Simulation summary

According to HISS, an N dangling bond (backed by two Si) with added F near the interface of Si3N4 on the polar faces of Al0.25Ga0.75N (1.8 Å into the amorphous Si3N4 from interface 2, the N face, (000-1), of Al0.25Ga0.75N against Si3N4) (remark: one site in one model; the site was built around H, so may be tight; a lower structure may be missing; a nearby site is lower; a lower state of another sort isn't counted; not checked against measurements) has an energy gain on capture of a free F atom (positive if bound) without change of the charge state 0 of 2.15 eV and an energy gain on capture of a free F atom (positive if bound) without change of the charge state -1 of -0.19 eV.
At the r2SCAN meta-GGA level, an F-decorated regular Si-Si bond near the Si4O5N2/Si(001) interface (0.1 Å into the a-Si4O5N2 from interface 2) (remark: one site in one model; a lower state of another sort isn't counted; its depth differs with its charge; not checked against measurements) shows an energy gain on capture of a free F atom (positive if bound) without change of the charge state 0 of 3.97 eV and a dissociation energy to release a free F atom with the Fermi level at midgap of Si (positive if bound) of 3.97 eV.
At the HISS level, an As dangling bond (backed by two Ga and one As) with added F near the interface of Al2O3 on As-terminated GaAs(001) (1.2 Å into the GaAs from interface 2, the lower As-terminated (001) face of GaAs against Al2O3) (remark: one site in one model; the site was built around H, so may be tight; a lower structure may be missing; the passivant doesn't stay bonded at the defect; the defect moves or rebonds away from this site; its depth differs with its charge; not checked against measurements) shows a F binding energy E_b (free-atom reference, positive if bound, E_F at GaAs midgap) of 4.33 eV and an E_b vs. free F atom (E_F = E_c of GaAs, > 0 if bound) of 5.14 eV.
According to HISS, an O vacancy with added F near the interface of amorphous HfO2 on amorphous SiO2 (1.5 Å into the amorphous SiO2 from interface 1) (remark: one site in one model; not checked against measurements) has an energy gain on capture of a free F atom (positive if bound) without change of the charge state +1 of 6.96 eV, an energy gain on capture of a free F atom (positive if bound) without change of the charge state 0 of 5.04 eV, an energy gain on capture of a free F atom (positive if bound), Fermi level at the a-HfO2 valence band maximum of 2.50 eV, an energy released on binding a free F atom, with the Fermi level at mid-gap of amorphous HfO2 of 5.67 eV and a binding energy with respect to atomic F (positive = exothermic binding) at E_F = E_C of amorphous HfO2 of 6.01 eV.
At the r2SCAN meta-GGA level, the nitrogen dangling bond (two silicon neighbors) with added fluorine close to the interface between Si3N4 and (001) silicon (4.4 Å into the a-Si3N4 from interface 1) (remark: one site in one model; the site was built around H, so may be tight; a lower structure may be missing; not checked against measurements) shows a fluorine binding energy referenced to the free atom for a Fermi level at the silicon valence band edge (positive when bound) of 2.04 eV, a dissociation energy to release a free F atom with the Fermi level at midgap of Si (positive if bound) of 1.66 eV and a BE relative to gas-phase atomic F (E_C − E_F = 0 in Si, positive = favorable binding) of 1.28 eV.
At the r2SCAN meta-GGA level, N on O's site with added F near the interface of amorphous HfO2 on amorphous In2O3 (0.6 Å into the amorphous In2O3 from interface 1) (remark: one site in one model; includes a wider rearrangement of the stack; an unsure charge correction; the defect moves or rebonds away from this site; its depth differs with its charge; not checked against measurements) shows an energy gain on capture of a free F atom (positive if bound), Fermi level at the a-In2O3 valence band maximum of 3.15 eV, an energy released on binding a free F atom, with the Fermi level at mid-gap of amorphous In2O3 of 3.71 eV and a binding energy with respect to atomic F (positive = exothermic binding) at E_F = E_C of amorphous In2O3 of 4.27 eV.
At the HSE06 hybrid DFT level, a Si dangling bond (backed by two C and one N) with an added F near the nitrided SiO2/4H-SiC(11-20) interface (0.7 Å into the 4H-SiC from interface 2) (remark: one site in one model; the site was built around H, so may be tight; a lower structure may be missing; not checked against measurements) shows an energy gain on capture of a free F atom (positive if bound) without change of the charge state 0 of 6.47 eV, a binding energy relative to an isolated F atom (positive if bound) with the Fermi level at the 4H-SiC valence band maximum of 5.06 eV, a binding energy relative to an isolated F atom with the Fermi level at midgap of 4H-SiC (positive = bound) of 6.47 eV and a binding energy with respect to free atomic fluorine for a Fermi level at the 4H-SiC conduction-band edge (positive means favourable) of 6.10 eV.